Computed values

MACE-MPA-0 (machine-learned potential) run on Pt3TeS5, neutral S vacancy (VS) (site 3 of 5) in a sheet, pure-element reservoirs, 27-atom supercell finished: defect formation energy = 1.80 eV
PBEsol run on Ti4MoSi3 (Cmmm), neutral Si vacancy (next to 1 Mo, 3 Si and 8 Ti), 32-atom cell, from the pure elements finished: defect formation energy = 2.25 eV